First-principles data

Compound & Symmetry & System & Theory & Remark & ΔE relative to the P3̄m1 ordered structure (29% unlike pairs) [meV per atom] \\
\hline
trigonal In₂Sn₂Te₅ & P3m1, #156 & P3m1 ordered phase, 21% dissimilar pairs & HSE06 & doubtful: it includes the strain energy of another functional's geometry & 5.579 \\
trigonal Ge₂Sb₂Se₅ & P3m1, #156 & - & MACE-MPA-0 (machine-learned potential) & doubtful: it includes the strain energy of another functional's geometry & 34.33 \\